Computed values

Calculations on Pt2Co3NiCu2Ru8 [I4mm] with SevenNet-l3i5 (machine-learned potential) yield an energy of mixing from PtNi2CuRu4 and PtCo2CuRu4 in the P4mm structure of -6.894 meV/atom.